First-principles data

formula, system, method, remark, thermodynamic charge-state transition energy (0/-1) from the valence band top of GaN [eV]
(V_N + H) near the interface of polar-oriented GaN with overlying Si₃N₄, "in the GaN, 3.9 Å away from interface 1 with Si₃N₄, gallium face (0001)", HISS, one site in one model; one charge is only metastable; the same calculation in HSE06 missed its lab check, 4.25